DFT results

missing Si atom near the SiO<sub>2</sub>/4H-SiC(11-20) interface, at a depth of 3.8 Å in the 4H-SiC from interface 1, site bound to 4 C / TASK (remark: one site in one model; one charge is only metastable; the same calculation in HSE06 missed its lab check) / -3/-4 trap level above the valence band edge of 4H-SiC 3.11 eV